DFT results

With transition-state theory on r2SCAN+rVV10, we obtain for the reaction B-O + H2S → B-SH + H-O of one molecule with one B-O bond in borophosphosilicate glass (BPSG) with 3 B and 2 P atoms per 14 Si atoms (Si28B6P4O75 cell) (at one 1.37 Å bond picked for a low transition state, with the attacked B bonded to 3 O, and the leaving O to 1 B and 1 Si at an angle of 127° to the bond) (remark: not checked against measurements; the glass is a bond-switching model; no tunnelling or back reaction) a log10 of the prefactor in s⁻¹ (including the zero-point term, 25 °C) of 13.8, a log10 of the rate constant in s⁻¹ (once the molecule is beside the bond, 400 °C) of 4.0, a log10 of the rate per bond in s⁻¹ (in equilibrium with the gas at 1 bar, 400 °C) of -3.0, a log10 of the prefactor in s⁻¹ (including the zero-point term, 400 °C) of 12.9, a log10 of the rate constant in s⁻¹ (once the molecule is beside the bond, 900 °C) of 7.5 and a log10 of the rate per bond in s⁻¹ (in equilibrium with the gas at 1 bar, 900 °C) of 0.6.

With transition-state theory on r2SCAN+rVV10, we obtain for the reaction Ge-O + NH3 → Ge-NH2 + H-O of one molecule with one Ge-O bond in GeO2 (amorphous) (at one 1.75 Å bond picked for a low transition state, with the attacked Ge bonded to 4 O, and the leaving O to 2 Ge at an angle of 160° to the bond) (remark: not checked against measurements; a learned potential made the glass; rough, as the saddle's unstable mode wasn't resolved; the product is barely a minimum; no tunnelling or back reaction) a log10 of the prefactor in s⁻¹ (including the zero-point term, 25 °C) of 14.3, a log10 of the rate constant in s⁻¹ (once the molecule is beside the bond, 400 °C) of 5.9, a log10 of the rate per bond in s⁻¹ (in equilibrium with the gas at 1 bar, 400 °C) of 5.6, a log10 of the prefactor in s⁻¹ (including the zero-point term, 400 °C) of 13.1, a log10 of the rate constant in s⁻¹ (once the molecule is beside the bond, 900 °C) of 8.6 and a log10 of the rate per bond in s⁻¹ (in equilibrium with the gas at 1 bar, 900 °C) of 5.2.

Calculations on the reaction Si-CH3 + H2S → Si-SH + CH4 of one molecule with one Si-CH3 bond in amorphous Si40C44H60 (SiC:H, [H] = 42 at.%) (at one 1.85 Å bond picked for a low transition state, with the attacked Si bonded to 4 C, and the leaving C to 3 H and 1 Si at angles of 105°, 111° and 116° to the bond) with transition-state theory on r2SCAN+rVV10 (remark: not checked against measurements; the glass is a bond-switching model; no tunnelling or back reaction) yield a log10 of the prefactor in s⁻¹ (including the zero-point term, 25 °C) of 13.3, a log10 of the rate constant in s⁻¹ (once the molecule is beside the bond, 400 °C) of -0.6, a log10 of the rate per bond in s⁻¹ (in equilibrium with the gas at 1 bar, 400 °C) of -9.7, a log10 of the prefactor in s⁻¹ (including the zero-point term, 400 °C) of 13.1, a log10 of the rate constant in s⁻¹ (once the molecule is beside the bond, 900 °C) of 5.2 and a log10 of the rate per bond in s⁻¹ (in equilibrium with the gas at 1 bar, 900 °C) of -3.2.

Calculations on the reaction Si-H + H2 → Si-H + H2 of one molecule with one Si-H bond in silicon-rich a-SiN:H ([H] = 13 at.%, cell composition Si52N56H16) (at one 1.5 Å bond picked for a low transition state, with the attacked Si bonded to 1 H, 1 N and 2 Si, and the leaving H to 1 Si) with transition-state theory on r2SCAN+rVV10 (remark: not checked against measurements; the glass is a bond-switching model; a higher saddle may lie on the way; no tunnelling or back reaction) yield a log10 of the prefactor in s⁻¹ (including the zero-point term, 900 °C) of 13.3.

With transition-state theory on r2SCAN+rVV10, we obtain for the reaction As-As + HF → As-F + H-As of one molecule with one As-As bond in As2Se3 (amorphous) (at one 2.55 Å bond picked for a low transition state, with the attacked As bonded to 2 Se and 1 As, and the leaving As to 2 Se and 1 As at angles of 101° and 103° to the bond) (remark: not checked against measurements; a learned potential made the glass; other bonds change too; the highest of 3 saddles; no tunnelling or back reaction) a log10 of the prefactor in s⁻¹ (including the zero-point term, 900 °C) of 12.0.

With transition-state theory on r2SCAN+rVV10, we obtain for the reaction Si-Si + NH3 → Si-NH2 + H-Si of one molecule with one Si-Si bond in amorphous SiOₓ with x = 1.75 (modelled as Si40O70) (at one 2.31 Å bond picked as typical, with the attacked Si bonded to 3 O and 1 Si, and the leaving Si to 3 O and 1 Si at angles of 104°, 112° and 113° to the bond) (remark: not checked against measurements; the glass is a bond-switching model; other bonds change too; includes the molecule's move from another atom, where it may react more easily; no tunnelling or back reaction) a log10 of the prefactor in s⁻¹ (including the zero-point term, 25 °C) of 15.4, a log10 of the rate constant in s⁻¹ (once the molecule is beside the bond, 400 °C) of -7.5, a log10 of the prefactor in s⁻¹ (including the zero-point term, 400 °C) of 14.1, a log10 of the rate constant in s⁻¹ (once the molecule is beside the bond, 900 °C) of 1.3 and a log10 of the prefactor in s⁻¹ (including the zero-point term, 900 °C) of 13.7.